Computed values

| Formula | Space group | Case | Method | Remark | Result |
|---|---|---|---|---|---|
| Ru₂NiGa₃ | P4/mmm, #123 | - | r2SCAN | - | average DOS within approximately ±0.4 eV of the Fermi level 0.556 states/eV per atom; highest Γ-point phonon frequency of the simulation cell 256.4 1/cm |
| Pt₂AgGa | P4/mmm, #123 | - | vdW-DF3-opt2 | - | average DOS within approximately ±0.4 eV of the Fermi level 0.254 states/eV per atom |
| ordered Mg₀.₇₅Hg₀.₂₅O | P4/nmm, #129 | - | SOGGA | - | average DOS within approximately ±0.4 eV of the Fermi level 0.043 states/eV per atom |
| ordered TiS₁.₅Se₀.₅ | C2/m, #12 | - | vdW-DF-C09 | - | average DOS within approximately ±0.4 eV of the Fermi level 0.286 states/eV per atom |
| Co4NiPtGa6 | I4/mmm | at 5 GPa | HSE06 | - | average DOS within approximately ±0.4 eV of the Fermi level 0.200 states/eV per atom |
| Pd₄ZnCuAl₂ | Cmmm, #65 | - | TM | - | average DOS within approximately ±0.4 eV of the Fermi level 0.322 states/eV per atom; energy of mixing ΔE_mix (reference states: Pd₂CuAl and Pd₂ZnAl, both in space group I4/mmm) 2.282 meV atom⁻¹ |
| CaAg2 | C2/m | - | r2SCAN | - | average DOS within approximately ±0.4 eV of the Fermi level 0.369 states/eV per atom |
| Cu₂ZrTe₃ | C2/m, #12 | at 8 GPa | LDA | - | average DOS within approximately ±0.4 eV of the Fermi level 0.166 states/eV per atom |
| La3FeNiAu2 | Cm | - | r2SCAN | not the ground state | average DOS within approximately ±0.4 eV of the Fermi level 0.801 states/eV per atom; spin polarisation near the Fermi level -19.91 %; highest spin moment of any atom 2.742 μ_B |
| TaVB₄ | P6/mmm, #191 | superlattice with a 1 + 1 repeat | PBEsol | - | average DOS within approximately ±0.4 eV of the Fermi level 0.385 states/eV per atom; direction-averaged Drude plasma frequency 6.546 eV; basal-plane Drude plasma energy ħω_p 6.712 eV; ω_p ∥ c 6.202 eV; directionally averaged resistivity–mean free path product 7.161 10⁻¹⁶ Ω m²; ab-plane ρ × λ 6.825 10⁻¹⁶ Ω m² |
| Nb₂PtAl₃ | P6₃/mmc, #194 | at the lattice parameters of Nb₂NiAl₃ | r2SCAN+rVV10 | - | average DOS within approximately ±0.4 eV of the Fermi level 0.358 states/eV per atom |
| ordered Zr₀.₇₅Ti₁.₂₅N | Imm2, #44 | - | SG4 | - | average DOS within approximately ±0.4 eV of the Fermi level 0.534 states/eV per atom; energy of mixing ΔE_mix (reference states: Zr₂N and Ti₂N, both in space group P42/mnm) 42.17 meV atom⁻¹ |
| Hf₃ZrMo₆Cr₂ | R3m, #160 | - | LDA | - | average DOS within approximately ±0.4 eV of the Fermi level 0.681 states/eV per atom |
| AlRu | P2₁/m, #11 | at the lattice parameters of AlCu | HSE06 | doubtful: a control may not isolate what it is meant to, or may not be quite as described | average DOS within approximately ±0.4 eV of the Fermi level 0.471 states/eV per atom |
| Ga₃Te₂ | C2/m, #12 | - | r2SCAN | - | average DOS within approximately ±0.4 eV of the Fermi level 0.300 states/eV per atom; highest Γ-point phonon frequency of the simulation cell 143.6 1/cm |
| Zr₆Zn₄InSn | I4/mmm, #139 | - | r2SCAN+D3(BJ) | - | average DOS within approximately ±0.4 eV of the Fermi level 0.705 states/eV per atom |
| SrCa₃Rh₄Sn₄ | I4mm, #107 | - | HISS | - | average DOS within approximately ±0.4 eV of the Fermi level 0.441 states/eV per atom; energy of mixing ΔE_mix (reference states: SrRhSn and CaRhSn, both in space group P4/nmm) 3.900 meV atom⁻¹ |
| cobalt digermanide (CoGe₂) | I4/mcm, #140 | - | WC | - | average DOS within approximately ±0.4 eV of the Fermi level 0.465 states/eV per atom |
| Ba₂Ga₃Si | P6/mmm, #191 | (112̄0) biaxial strain, ε_∥ = -3%, ε_⊥ = 0 | HISS | - | average DOS within approximately ±0.4 eV of the Fermi level 0.353 states/eV per atom; ΔE vs. the undeformed cell 20.73 meV atom⁻¹; average in-plane stress (σ_xx + σ_yy)/2 (tensile > 0) -4.212 GPa |
| MoSnS₃Se | C2/m, #12 | at the lattice parameters of ZrSnS₃Se | LDA | - | average DOS within approximately ±0.4 eV of the Fermi level 0.605 states/eV per atom |
| AuAg₄In | Pm, #6 | - | N12 | - | average DOS within approximately ±0.4 eV of the Fermi level 0.275 states/eV per atom |
| Ca₂La₂Zn | Cmcm, #63 | - | HSE06 | - | average DOS within approximately ±0.4 eV of the Fermi level 0.916 states/eV per atom; highest Γ-point phonon frequency of the simulation cell 170.2 1/cm; energy of mixing ΔE_mix (reference states: Ca₄Zn and La₄Zn, both in space group I4/mmm) 44.46 meV atom⁻¹ |
| Ba3Au2Cu2As4 | P-3m1 | - | LDA | - | average DOS within approximately ±0.4 eV of the Fermi level 0.442 states/eV per atom |
| Hf₄S₃Se₂Te₃ | P3m1, #156 | - | r2SCAN+rVV10 | - | average DOS within approximately ±0.4 eV of the Fermi level 0.317 states/eV per atom |
| Ir₂CoNiGe₈ | I4/mmm, #139 | - | LDA | - | average DOS within approximately ±0.4 eV of the Fermi level 0.348 states/eV per atom |
| Ge3Sc2Se2Te4 | R3m | - | rVV10 | - | average DOS within approximately ±0.4 eV of the Fermi level 0.239 states/eV per atom |
| ZrMo₂N₃ | P4/nmm, #129 | - | PBEsol | - | average DOS within approximately ±0.4 eV of the Fermi level 0.526 states/eV per atom |
| Zr₆Ta₃Ir₂Rh | Cmmm, #65 | +2.25% (100) biaxial strain | LDA | - | average DOS within approximately ±0.4 eV of the Fermi level 0.909 states/eV per atom |
| Ta₂Se | P4/nmm, #129 | - | HSE06+D3(BJ) | - | average DOS within approximately ±0.4 eV of the Fermi level 0.397 states/eV per atom |
| Mg₆Tl₂N | Fm3̄m, #225 | - | PBEsol | - | average DOS within approximately ±0.4 eV of the Fermi level 0.390 states/eV per atom |
| Nb₂CSe₂ | C2/m, #12 | - | rVV10 | - | average DOS within approximately ±0.4 eV of the Fermi level 0.266 states/eV per atom |
| Tl₆Si₅ | R3̄c, #167 | - | HLE17 | - | average DOS within approximately ±0.4 eV of the Fermi level 0.318 states/eV per atom |